Simulation summary

1. Cd1 Hg3 S10 Zn6 (Pm, monoclinic): HSE06 hybrid DFT (remark: doubtful: it includes the strain energy of another functional's geometry) mixing energy relative to Hg₂Zn₃S₅ and Cd₂Zn₃S₅ in the R3m structure -0.377 meV atom⁻¹